Simulation summary

Al_Sn in ordered Sn0.25Ge0.375Si0.375 (Amm2, #38) (sublattice concentration 1/8) was studied in HSE06, where its calculated largest energy gap near the Fermi level equals 0.430 eV and its calculated highest occupied to lowest unoccupied eigenvalue gap equals 0.000 eV.
Cs3IrO4 (I4/mmm, #139) was studied in r2SCAN+rVV10, where its largest atomic spin magnetic moment equals 0.786 μ_B.
Within PBEsol, neutral Vac_Nb (site 1 of 5) in ordered NbAs0.125P0.875 (P1, #1) (32-atom supercell, elemental reference states) is found to have an energy of formation of 4.57 eV.
A neutral Y-on-Al antisite in YSc2AlC (P4/mmm) (30-atom cell, from the pure elements) was studied in r2SCAN+SOC, where its energy of formation equals 3.73 eV.